Simulation summary

compound & symmetry & method & remark & result & experiment \\
\hline
BS$_{2}$F$_{3}$ & C2/c, #15 & r2SCAN and r2SCAN+rVV10 & has imaginary modes & electronic contribution to the dielectric constant 3.05; refractive index (RI) 1.75; n$_{max}$ − n$_{min}$ 0.703; sub-bandgap reflectance 0.074; electronic polarisability 10.5 Å³ per formula unit; max. polar LO freq. 1513 cm^-1 & - \\
actinium bromide & P6$_{3}$/m, #176 & r2SCAN and r2SCAN+rVV10 & - & electronic contribution to the dielectric constant 3.76; ε$_{ion}$ 4.35; refractive index (RI) 1.94; n$_{max}$ − n$_{min}$ 0.068; sub-bandgap reflectance 0.102; electronic polarisability 15.2 Å³ per formula unit & - \\
tetragonal gadolinium molybdate & - & hybrid DFT (HSE06) & - & electronic contribution to the dielectric constant 3.13; refractive index (RI) 1.77; n$_{max}$ − n$_{min}$ 0.046; sub-bandgap reflectance 0.077; electronic polarisability 29.3 Å³ per formula unit & Gd2Mo3O12 (orthorhombic, Pba2): refractive index 1.9102 (single crystal, at 532.1 nm, greatest principal value) \\
K4UO5 & P-1 & DFT (r2SCAN) & has imaginary modes & electronic contribution to the dielectric constant 3.03; refractive index (RI) 1.74; n$_{max}$ − n$_{min}$ 0.090; sub-bandgap reflectance 0.073; electronic polarisability 17.3 Å³ per formula unit; max. polar LO freq. 664 cm^-1 & - \\
vacancy-ordered double perovskite Cs2SnBr6 & Fm-3m & hybrid DFT (HSE06) & - & electronic contribution to the dielectric constant 3.32; refractive index (RI) 1.82; n$_{max}$ − n$_{min}$ 0.000; sub-bandgap reflectance 0.085; electronic polarisability 32.6 Å³ per formula unit & - \\
Fe2AsP3 & Pm & hybrid DFT (HSE06) & - & electronic contribution to the dielectric constant 15.3; refractive index (RI) 3.92; n$_{max}$ − n$_{min}$ 0.079; sub-bandgap reflectance 0.352; electronic polarisability 15.6 Å³ per formula unit & - \\
CdBeSe2 & Pmn21 & DFT (r2SCAN) & - & electronic contribution to the dielectric constant 6.15; ε$_{ion}$ 3.27; refractive index (RI) 2.48; n$_{max}$ − n$_{min}$ 0.114; sub-bandgap reflectance 0.181; electronic polarisability 13.4 Å³ per formula unit & - \\
Mg2AuInS4 & I-42m & hybrid DFT (HSE06) & - & electronic contribution to the dielectric constant 5.20; refractive index (RI) 2.28; n$_{max}$ − n$_{min}$ 0.083; sub-bandgap reflectance 0.152; electronic polarisability 26.0 Å³ per formula unit & - \\
nickel perrhenate & C2/m, #12 & hybrid DFT (HSE06) & - & electronic contribution to the dielectric constant 3.27; refractive index (RI) 1.81; n$_{max}$ − n$_{min}$ 0.077; sub-bandgap reflectance 0.083; electronic polarisability 16.1 Å³ per formula unit & - \\
ε-bismuth(III) oxide & Pccn, #56 & hybrid DFT (HSE06) & - & electronic contribution to the dielectric constant 4.87; refractive index (RI) 2.21; n$_{max}$ − n$_{min}$ 0.186; sub-bandgap reflectance 0.142; electronic polarisability 12.2 Å³ per formula unit & Bi2O3 (monoclinic, P21/c): refractive index 2.45 (at 589 nm, only one index listed) \\
In$_{5}$Bi$_{3}$S$_{12}$ & C2/m, #12 & hybrid DFT (HSE06) & - & electronic contribution to the dielectric constant 8.44; refractive index (RI) 2.90; n$_{max}$ − n$_{min}$ 0.207; sub-bandgap reflectance 0.238; electronic polarisability 80.0 Å³ per formula unit & - \\
CsAlO2 & Fd-3m & hybrid DFT (HSE06) & - & electronic contribution to the dielectric constant 3.00; refractive index (RI) 1.73; n$_{max}$ − n$_{min}$ 0.000; sub-bandgap reflectance 0.072; electronic polarisability 6.41 Å³ per formula unit & - \\
MnAg$_{2}$SiS$_{4}$ & I$\bar{4}$2m, #121 & hybrid DFT (HSE06) & - & electronic contribution to the dielectric constant 5.39; refractive index (RI) 2.32; n$_{max}$ − n$_{min}$ 0.076; sub-bandgap reflectance 0.158; electronic polarisability 24.3 Å³ per formula unit & - \\
YRuO4 & P21/c & hybrid DFT (HSE06) & - & electronic contribution to the dielectric constant 7.10; refractive index (RI) 2.66; n$_{max}$ − n$_{min}$ 0.291; sub-bandgap reflectance 0.206; electronic polarisability 11.5 Å³ per formula unit & - \\
Na$_{2}$H$_{2}$P$_{2}$O$_{6}$·6H$_{2}$O & C2/c, #15 & r2SCAN and r2SCAN+rVV10 & - & electronic contribution to the dielectric constant 2.30; ε$_{ion}$ 2.43; refractive index (RI) 1.52; n$_{max}$ − n$_{min}$ 0.017; sub-bandgap reflectance 0.042; electronic polarisability 19.2 Å³ per formula unit & Na2H2P2O6(H2O)6 (phase not stated): refractive index 1.5006 (single crystal, at 671 nm, greatest principal value) \\
NbS$_{2}$F$_{2}$ & P$\bar{1}$, #2 & hybrid DFT (HSE06) & - & electronic contribution to the dielectric constant 4.25; refractive index (RI) 2.06; n$_{max}$ − n$_{min}$ 0.160; sub-bandgap reflectance 0.120; electronic polarisability 10.3 Å³ per formula unit & - \\
CuSr$_{2}$O$_{2}$Cl & R$\bar{3}$m, #166 & DFT (r2SCAN) & - & electronic contribution to the dielectric constant 3.48; ε$_{ion}$ 3.87; refractive index (RI) 1.86; n$_{max}$ − n$_{min}$ 0.101; sub-bandgap reflectance 0.091; electronic polarisability 13.8 Å³ per formula unit & - \\
CdSiN$_{2}$ & Pna2$_{1}$, #33 & hybrid DFT (HSE06) & - & electronic contribution to the dielectric constant 5.02; refractive index (RI) 2.24; n$_{max}$ − n$_{min}$ 0.071; sub-bandgap reflectance 0.147; electronic polarisability 6.48 Å³ per formula unit & - \\
magnesium cyanamide & R$\bar{3}$m, #166 & DFT (r2SCAN) & - & electronic contribution to the dielectric constant 3.21; ε$_{ion}$ 4.87; refractive index (RI) 1.79; n$_{max}$ − n$_{min}$ 0.505; sub-bandgap reflectance 0.080; electronic polarisability 4.40 Å³ per formula unit & - \\
potassium orthosilicate & P2$_{1}$/c, #14 & hybrid DFT (HSE06) & - & electronic contribution to the dielectric constant 2.41; refractive index (RI) 1.55; n$_{max}$ − n$_{min}$ 0.008; sub-bandgap reflectance 0.047; electronic polarisability 12.0 Å³ per formula unit & - \\
scheelite-type lithium scandium tetrafluoride & - & DFT (r2SCAN) & - & electronic contribution to the dielectric constant 2.44; ε$_{ion}$ 7.43; refractive index (RI) 1.56; n$_{max}$ − n$_{min}$ 0.030; sub-bandgap reflectance 0.048; electronic polarisability 4.80 Å³ per formula unit & - \\
Cu$_{2}$Zn$_{3}$(SO$_{4}$)$_{2}$(OH)$_{6}$·4H$_{2}$O & P$\bar{1}$, #2 & hybrid DFT (HSE06) & - & electronic contribution to the dielectric constant 2.58; refractive index (RI) 1.61; n$_{max}$ − n$_{min}$ 0.045; sub-bandgap reflectance 0.054; electronic polarisability 29.5 Å³ per formula unit & - \\
Cu$_{2}$Y$_{2}$O$_{5}$ & C2/m, #12 & r2SCAN and HSE06 & - & electronic contribution to the dielectric constant 4.68; ε$_{ion}$ 11.2; refractive index (RI) 2.16; n$_{max}$ − n$_{min}$ 0.431; sub-bandgap reflectance 0.135; electronic polarisability 14.4 Å³ per formula unit & - \\
Ni2In-type calcium fluoride & - & DFT (r2SCAN) & has imaginary modes & electronic contribution to the dielectric constant 2.41; refractive index (RI) 1.55; n$_{max}$ − n$_{min}$ 0.059; sub-bandgap reflectance 0.047; electronic polarisability 2.75 Å³ per formula unit; max. polar LO freq. 542 cm^-1 & CaF2 (Fm-3m): electronic permittivity 2.06, refractive index 1.43 (mean index), size of the birefringence 0.0025 (evaporated film, from columnar microstructure, optic axis normal to film); CaF2 (fluorite, Fm-3m): zone-centre LO phonon 472 cm⁻¹ (80 K) \\
cubic strontium nickel molybdate & - & hybrid DFT (HSE06) & - & electronic contribution to the dielectric constant 4.73; refractive index (RI) 2.17; n$_{max}$ − n$_{min}$ 0.000; sub-bandgap reflectance 0.137; electronic polarisability 16.2 Å³ per formula unit & - \\
Ag3(SeO4)F & P-43m & hybrid DFT (HSE06) & - & electronic contribution to the dielectric constant 3.47; refractive index (RI) 1.86; n$_{max}$ − n$_{min}$ 0.000; sub-bandgap reflectance 0.091; electronic polarisability 14.3 Å³ per formula unit & - \\
wolframite-type gallium niobate & - & DFT (r2SCAN) & - & electronic contribution to the dielectric constant 5.02; ε$_{ion}$ 19.9; refractive index (RI) 2.24; n$_{max}$ − n$_{min}$ 0.145; sub-bandgap reflectance 0.147; electronic polarisability 8.70 Å³ per formula unit & - \\
Sr2MgUO6 & P21/c & DFT (r2SCAN) & - & electronic contribution to the dielectric constant 3.85; ε$_{ion}$ 10.2; refractive index (RI) 1.96; n$_{max}$ − n$_{min}$ 0.019; sub-bandgap reflectance 0.105; electronic polarisability 16.0 Å³ per formula unit & - \\
GaBF4 & I-42m & DFT (r2SCAN) & has imaginary modes & electronic contribution to the dielectric constant 2.29; refractive index (RI) 1.51; n$_{max}$ − n$_{min}$ 0.026; sub-bandgap reflectance 0.042; electronic polarisability 6.61 Å³ per formula unit; max. polar LO freq. 1108 cm^-1 & - \\
Rb2SnI6 & Fm-3m & hybrid DFT (HSE06) & - & electronic contribution to the dielectric constant 4.28; refractive index (RI) 2.07; n$_{max}$ − n$_{min}$ 0.000; sub-bandgap reflectance 0.121; electronic polarisability 47.5 Å³ per formula unit & - \\
BaSc$_{2}$O$_{7}$B$_{2}$ & R32, #155 & hybrid DFT (HSE06) & - & electronic contribution to the dielectric constant 2.52; refractive index (RI) 1.59; n$_{max}$ − n$_{min}$ 0.008; sub-bandgap reflectance 0.052; electronic polarisability 17.1 Å³ per formula unit & - \\
barium dititanate & C2/m, #12 & hybrid DFT (HSE06) & - & electronic contribution to the dielectric constant 4.67; refractive index (RI) 2.16; n$_{max}$ − n$_{min}$ 0.105; sub-bandgap reflectance 0.135; electronic polarisability 13.4 Å³ per formula unit & - \\